{"compound": "lithium magnesium titanium oxide Li₂MgTiO₄", "space_group": "I4̄m2", "method": "DFT (r2SCAN)", "first-step Li extraction capacity [mAh/g]": 357, "Q_red (first step, Li uptake) [mAh/g]": 71}